| formula | symmetry | case | functional | remark | result |
|---|---|---|---|---|---|
| gaseous TiOBr | - | name: bromooxotitanium | binary-encounter-Bethe (BEB) theory on G0W0 levels//ωB97X-D3(BJ) | not checked against measurements | k_ion (Maxwellian electrons, k_BT = 2 eV) 3.9e-16 m³/s; k_ion (Maxwellian electrons, k_BT = 3 eV) 3e-15 m³/s; k_ion (Maxwellian electrons, k_BT = 5 eV) 1.7e-14 m³/s; k_ion (Maxwellian electrons, k_BT = 10 eV) 8e-14 m³/s |
| reaction ScCp3* → ScCp2* + (Cp)* on Al/Sc-terminated Al3Sc(111) precovered with 3.4 C2H5 per nm² | - | surface cell area 2.03 nm² | RPBE//rev-vdW-DF2 | the layer rearranges into a higher form than its reference, and a lower one may exist; any barrier to entering the layer is left out; only an estimate, as no saddle converged | apparent activation energy relative to the gas-phase reactant 1.10 eV |
| ligand redistribution GeH(CH3)3(g) + Al(CH3)3(g) → Ge(CH3)4(g) + AlH(CH3)2(g) | - | - | PBE0-D3(BJ)//ωB97X-D3(BJ) | not checked against measurements | Δ_rH(298 K) 11.3 kJ mol⁻¹ |
| the aqueous equilibrium [Ga(H2O)6]³⁺ + C6H15NO3 ⇌ [Ga(C6H15NO3)(H2O)5]³⁺ + H2O | - | ligand, in any protonation state: triethanolamine | ωB97M-V/SMD//B3LYP-D4 with 12 explicit outer waters | this method missed its lab check; the method's mean absolute error on like measurements is 2.5 log units | log K for binding at 25 °C 6.1; standard Gibbs free energy change for the reaction at 25 °C -34.7 kJ mol⁻¹ |
| w-AlN | - | pair made of Ca incorporated on the Al sublattice and Ca incorporated on the Al sublattice, charge -1, spin 1/2, about Cs symmetry, nucleus: Ca with 4 N at 2.18 to 2.24 Å, part of the defect, 2.21 Å from the atom with the most spin | DFT-HSE06 | the isotropic part lacks core polarization | isotropic ⁴³Ca hyperfine coupling a -11.0 MHz; anisotropic ⁴³Ca hyperfine constant b (A∥ = a + 2b) -6.34 MHz |
| Si-I | - | pair made of a substitutional Zn impurity and interstitial Co, charge -1, spin 1, about C3v symmetry, nucleus: Co with 1 Zn at 2.40 Å and 9 Si at 2.48 to 2.78 Å, part of the defect and with the most spin | PBEsol on HSE06 geometries | - | N↑ − N↓ in the atom's Voronoi cell 1.238 electrons |
| aminated monoclinic HfO2(001) slab with 3.8 NH2 and 3.8 OH per nm², both in bridge sites | - | F atom (in C4F5; bonded to C; F-C 1.36 Å) of reacted hexafluorobutadiene (split into C4F5 (on O) and F (on Hf)), 0.95 nm⁻² coverage | r²SCAN ΔSCF on r²SCAN+rVV10 geometries | its lab check passed, but had no case like this; the surface is metastable, as it has a lower form; other products may be lower; less sure, as electrons probably drifted into a level that the hole pulls down | F 1s binding energy (referenced to the vacuum level of the adsorbate-free surface, calibrated to one measured line) 691.66 eV |
| α-cristobalite SiO2(101) with 4.9 single silanols per nm² | - | reaction O-AlMeCl* + O3 → O-AlCl(OOOMe)* (oxidant's insertion; following O-H* + AlMe2Cl → O-AlMeCl* + CH4; the grafted Al is bonded to one O and one OH of the surface), 1.63 nm² cell | r²SCAN+rVV10 | - | Al–O distance for the bond formed in the reaction, in the product 1.78 angstrom; C–O distance for the bond formed in the reaction, in the product 1.43 angstrom |
| a-In-Zn-O (cation ratio In:Zn = 2:1) | - | O atom (bonded to 4 In at 2.06 to 2.25 Å), melt-quench model no. 4, without defects | HSE06 on r²SCAN geometries | such values missed their lab check; a learned potential made the glass; the sign means little, as η is near 1 | ¹⁷O C_Q 2.59 MHz |
| Hf | #194 | Cr solute atom at an Hf lattice site near the I2 SF on (0001) | DFT-r2SCAN | not checked against measurements | segregation energy at the site closest to the fault plane (negative = bound) -0.072 eV; minimum segregation energy among sites near the fault, negative if attractive -0.135 eV |
| additional molybdenum atom in the amorphous Hf2Si2O5N2 matrix | - | q = +2 e, averaged over the simulation cells | PBEsol on r²SCAN geometries | not checked against measurements; a learned potential made the glass | diffusion barrier for 10 Å of travel starting at the global-minimum site 3.36 eV |
| α-Al2O3 | R-3c | interstitial Co, charge +2, spin 3/2, about Ci symmetry, nucleus: Co with 6 O at 1.98 to 1.99 Å and 2 Al at 2.25 Å, part of the defect and with the most spin | r²SCAN on HSE06 geometries | transition-metal guests' couplings missed their lab check; the orbital term is left out, and may be large; in a test radical the isotropic part was over 25% off the all-electron value | isotropic hyperfine coupling constant of ⁵⁹Co -144 MHz; b(⁵⁹Co) (defined by A_∥ = a + 2b) -40.9 MHz |
| aqueous-phase Si-H cleavage reaction between HF and the SiH(GeH3)(OH)-H cluster representing SiGe | - | plus 3 explicit H2O, etchant conc. 1 M, proceeding associatively | ωB97M-V/SMD//B3LYP-D4 | this method missed its lab check | electronic energy of the pre-reaction complex with respect to the separated reactants -29.8 kJ mol⁻¹; E_elec rel. to isolated reactants (TS1, Si-F formation, 2 × H transfer) 0.8 kJ mol⁻¹; relative electronic energy of the adduct intermediate (separated reactants set to zero) -4.7 kJ mol⁻¹; ΔE‡_elec (separated reactants → TS2, Si–H bond rupture with H transfer) 21.2 kJ mol⁻¹; electronic energy of the product complex relative to the isolated reactants -107.6 kJ mol⁻¹ |
| gas-phase protonolysis TS for Ta(CH3)(NH2)2Cl2 + NH3 → Ta(NH2)3Cl2 + CH4 | - | on the singlet potential energy surface | ωB97X-D3(BJ) | - | forming H–C bond length 1.42 angstrom; Mayer bond order of the incipient H···C bond 0.44 |
| Al substituting for the C atom at a dangling-bond site (three Si back bonds) near the interface between SiO2 and the polar faces of 4H-SiC | - | 0.9 Å from the SiO2/4H-SiC(000-1) C-face interface (interface 2), on the 4H-SiC side | HISS | one site in one model; its depth differs with its charge; the same calculation in HSE06 missed its lab check | trap energy E_T − E_V for the 0/-1 transition, with E_V of 4H-SiC 3.04 eV |
| Si_Zn-doped MgZnO2 (Pmc21) at 6.25% site fraction, 1.3×10²¹ Si/cm³ | - | ordered alloy supercell, periodic charge-neutral doping, pristine r2SCAN lattice constants, SOC not included | HSE06 on r²SCAN geometries | not checked against measurements | energy shift of the top of the valence band on doping, with the cores of the host atoms lined up -0.033 eV; remaining spectral weight at the top of the valence band 85 %; Si character at the top of the valence band 0.0 %; doping-induced conduction band edge shift (aligned at the host cores) -0.389 eV; unfolded spectral weight of the conduction band minimum 98 %; Si character at the bottom of the conduction band 1.2 % |